- isolated neutral Rb–Rb atom pair, lowest electronic state found, relative to the separate atoms: scalar-relativistic ωB97M-V (remark: not checked against measurements) V(r = 0.7 Å) 692.6 eV, V(r = 0.8 Å) 438.3 eV, V(r = 0.9 Å) 292.4 eV, V(r = 1 Å) 200.8 eV, V(r = 1.1 Å) 140.4 eV, V(r = 1.2 Å) 99.89 eV
- the reaction MoF5* → MoF4* + F* on Mo(110): rev-vdW-DF2 (remark: this method missed its lab check; it probably has a faster way to split) activation energy from the adsorbed reactant 0.09 eV, transition-state energy relative to the gas-phase reactant -3.91 eV
- fluorinated In2O3(111) surface of the bixbyite phase at a F coverage of 3.4 nm⁻², reaction In* + 3 F* + 2 SiCl4(g) → In vacancy + InFCl2(g) + 2 SiFCl3(g) at a top In atom (originally bonded to 3 O and 3 F), 1.78 nm² cell: RPBE//r2SCAN+rVV10 (remark: r2SCAN+rVV10 missed its lab check on which materials etch) energy of the overall reaction per atom removed 1.80 eV
- GaN (wurtzite), Gd content 33.3% of cation sites, (0001) film at -3% biaxial strain, one quasi-random Ga32Gd16N48 cell, single domain: DFT-PBEsol (remark: not checked against measurements) C11 215 GPa, C12 119 GPa, C13 117 GPa, C33 257 GPa, C44 35 GPa
- (10-10) face of AlN with one F adsorbed on each topmost Al site and one H on each topmost N site, etch step *AlF + *NH + HF(g) + HF(g) → *AlF-F + *NH-H + HF(g) (HF splitting its H-F bond over AlF and NH, with a second HF as the proton's relay), 0.93 nm² cell: rev-vdW-DF2//r2SCAN+rVV10 (remark: not checked against measurements; a better way to the gas may need less) energy required to desorb the volatile reaction product 0.56 eV
- 4-layer stack of InSe in AbbA BaaB AbbA BaaB stacking, sites lettered from the bottom, anions in capitals: rev-vdW-DF2 (remark: not checked against measurements) theoretical bandgap energy 0.6 eV
- amorphous hydrogenated carbon (a-C:H) containing 36 at.% hydrogen (C96H54 model), one triplet O2 molecule, at one cell's bottleneck, in a ring of 26 C atoms, centred 1.43 Å from the nearest atom of the undisturbed glass, closest contact O to H 1.70 Å: rev-vdW-DF2 on r2SCAN+rVV10 geometries (remark: not checked against measurements; the glass is a bond-switching model; the search can miss sites where the gas takes an electron or reacts) activation energy of permeability (peak of the lowest-barrier path across the glass, gas-phase reference) 1.68 eV
- Co(CO)4* → Co(CO)3* + CO* on Al/Co-terminated CoAl(110): harmonic transition-state theory on rev-vdW-DF2 (remark: this method missed its lab check on barriers; it probably has a faster way to split; no saddle, as the path falls straight to the products) log10 of the rate constant of the forward reaction in s⁻¹ at 200 °C 11.3, log10 of the rate constant of the forward reaction in s⁻¹ at 300 °C 11.5, log10 of the rate constant of the forward reaction in s⁻¹ at 400 °C 11.6, log10 of the reverse rate constant in s⁻¹ at 300 °C, per site at unit coverages 3.7, log10 of the reaction probability per incident gas molecule at 300 °C 0.0
- WOCl4 adsorbed on fluorinated α-Al2O3(0001), with 15.3 bridging F per nm², coverage 0.73 per nm², intact: r2SCAN+rVV10 shortest nonbonded W···F distance between adsorbate W and surface F 3.64 angstrom, largest change in W-Cl bond length on adsorption 0.006 angstrom, largest change in W-O bond length on adsorption -0.001 angstrom
- hydroxylated monoclinic HfO2(-111), with 2.3 terminal OH and 2.3 bridging OH per nm², C atom (bonded to 2 H, C and Ga; one of 2 alike) of intact adsorbed GaEt3, coverage 0.76 per nm²: r2SCAN ΔSCF on r2SCAN+rVV10 geometries (remark: not checked against measurements) core-level C 1s binding-energy shift (relative to C bonded to 2 H, C and Ga in gaseous GaEt3) -1.20 eV, initial-state part of the C 1s shift (relative to C bonded to 2 H, C and Ga in gaseous GaEt3) -0.31 eV, final-state (screening) part of the C 1s shift (relative to C bonded to 2 H, C and Ga in gaseous GaEt3) -0.89 eV
- a 5-atom W cluster on monolayer 1T-PtSe2, unreacted with the surface: r2SCAN+rVV10 (remark: this method missed its lab check; rests on an intact structure that is metastable against reacting with the surface; the flat form isn't level) energy of the heaped or upright form less the flat-lying form -1.97 eV
- tetragonal polymorph of HfO2 (P42/nmc) with titanium replacing 6.25% of the host cations, clamped to the polar phase's (111) plane at -2% biaxial strain, in its own lowest orientation, one quasi-random Hf30Ti2O64 cell: DFT (LDA) (remark: not checked against measurements; the tetragonal cell is distorted, and is tetragonal only on average) shortest axis of the pseudocubic unit cell 5.045 angstrom, second-longest pseudocubic lattice parameter 5.050 angstrom, long-axis lattice parameter of the pseudocubic cell 5.180 angstrom